| crystal | case | theory | remark | result |
|---|---|---|---|---|
| gaseous GeMe2Br2 | name: dibromodimethylgermane | ωB97M-V//ωB97X-D3(BJ) | - | energy change of the cation on relaxation from the neutral geometry -0.75 eV |
| gaseous CuF2 | name: copper difluoride | ωB97M-V//ωB97X-D3(BJ) | a ground state's spin is unsure | energy change of the cation on relaxation from the neutral geometry -0.03 eV |
| gaseous HfH2Cl | name: chlorodihydridohafnium | ωB97M-V//ωB97X-D3(BJ) | - | energy change of the cation on relaxation from the neutral geometry -0.53 eV |
| gaseous B(SiMe3)Cl2 | name: dichloro(trimethylsilyl)borane | ωB97M-V//ωB97X-D3(BJ) | - | energy change of the cation on relaxation from the neutral geometry -0.86 eV; anion energy change on optimisation from the neutral molecule's geometry -0.36 eV |
| gaseous AlMe(OAc) | name: (acetato)(methyl)aluminium | ωB97M-V//ωB97X-D3(BJ) | - | energy change of the cation on relaxation from the neutral geometry -1.11 eV; anion energy change on optimisation from the neutral molecule's geometry -0.43 eV |
| gaseous Rh(EtCp)(C2H4)2 | name: (ethylcyclopentadienyl)bis(ethylene)rhodium | ωB97M-V//ωB97X-D3(BJ) | - | energy change of the cation on relaxation from the neutral geometry -0.57 eV |
| gaseous IrOBr2 | name: dibromooxoiridium | ωB97M-V//ωB97X-D3(BJ) | - | energy change of the cation on relaxation from the neutral geometry -0.21 eV; anion energy change on optimisation from the neutral molecule's geometry -0.57 eV |
| gaseous Se(SH)2 | name: bis(sulfanyl)selenium | ωB97M-V//ωB97X-D3(BJ) | - | energy change of the cation on relaxation from the neutral geometry -0.78 eV |
| gaseous AlCl3(PH3) | name: trichloro(phosphine)aluminium | ωB97M-V//ωB97X-D3(BJ) | DFT may falsely share the charge between the ion's pieces | change in cation energy upon optimization from the neutral structure to loosely bound fragments -1.09 eV |
| gaseous ZrMeF | name: fluoro(methyl)zirconium | ωB97M-V//ωB97X-D3(BJ) | a ground state's spin is unsure | energy change of the cation on relaxation from the neutral geometry -0.18 eV; anion energy change on optimisation from the neutral molecule's geometry -0.04 eV |
| gaseous Hf(NMe2)2(OH) | name: bis(dimethylamido)(hydroxo)hafnium | ωB97M-V//ωB97X-D3(BJ) | - | energy change of the cation on relaxation from the neutral geometry -0.25 eV; anion energy change on optimisation from the neutral molecule's geometry -0.11 eV |
| gaseous ZrCp2Cl2 | name: dichlorobis(cyclopentadienyl)zirconium | ωB97M-V//ωB97X-D3(BJ) | - | energy change of the cation on relaxation from the neutral geometry -0.26 eV; anion energy change on optimisation from the neutral molecule's geometry -0.40 eV |
| gaseous Hf(NH2)3 | name: triamidohafnium | ωB97M-V//ωB97X-D3(BJ) | - | energy change of the cation on relaxation from the neutral geometry -0.20 eV; anion energy change on optimisation from the neutral molecule's geometry -0.06 eV |
| gaseous CF3Br | name: bromotrifluoromethane | ωB97M-V//ωB97X-D3(BJ) | a structure keeps a stray imaginary mode | energy change of the cation on relaxation from the neutral geometry -0.46 eV |
| gaseous Htriaz | name: 1,3-diisopropyltriazene | ωB97M-V//ωB97X-D3(BJ) | the ion is at best metastable | ΔE_relax (cation, neutral geometry → rearranged cation geometry) -1.16 eV |
| gaseous TaCl4(dmae) | name: tetrachloro(2-dimethylaminoethoxo)tantalum | ωB97M-V//ωB97X-D3(BJ) | - | energy change of the cation on relaxation from the neutral geometry -0.96 eV; anion energy change on optimisation from the neutral molecule's geometry -0.30 eV |
| gaseous VBr2 | name: vanadium dibromide | ωB97M-V//ωB97X-D3(BJ) | - | energy change of the cation on relaxation from the neutral geometry -0.35 eV; anion energy change on optimisation from the neutral molecule's geometry -0.17 eV |
| gaseous Li(dmae) | name: (2-dimethylaminoethoxo)lithium | ωB97M-V//ωB97X-D3(BJ) | - | energy change of the cation on relaxation from the neutral geometry -0.34 eV |
| gaseous SiF4(NH3) | name: amminetetrafluorosilicon | ωB97M-V//ωB97X-D3(BJ) | - | change in cation energy upon optimization from the neutral structure to loosely bound fragments -2.72 eV |
| gaseous HfCl2Br2 | name: dibromodichlorohafnium | ωB97M-V//ωB97X-D3(BJ) | - | energy change of the cation on relaxation from the neutral geometry -0.59 eV; anion energy change on optimisation from the neutral molecule's geometry -0.55 eV |
| gaseous CF3CH2OCF2CHF2 | name: 1,1,2,2-tetrafluoroethyl 2,2,2-trifluoroethyl ether | ωB97M-V//ωB97X-D3(BJ) | - | energy change of the cation on relaxation from the neutral geometry -1.37 eV |
| gaseous SnMe(CF3) | name: methyl(trifluoromethyl)tin | ωB97M-V//ωB97X-D3(BJ) | - | energy change of the cation on relaxation from the neutral geometry -0.42 eV; anion energy change on optimisation from the neutral molecule's geometry -0.11 eV |
| gaseous TiCp(OMe) | name: (cyclopentadienyl)(methoxo)titanium | ωB97M-V//ωB97X-D3(BJ) | - | energy change of the cation on relaxation from the neutral geometry -0.14 eV |
| gaseous RuCpH(CO) | name: carbonyl(cyclopentadienyl)hydridoruthenium | ωB97M-V//ωB97X-D3(BJ) | - | energy change of the cation on relaxation from the neutral geometry -0.46 eV; anion energy change on optimisation from the neutral molecule's geometry -0.30 eV |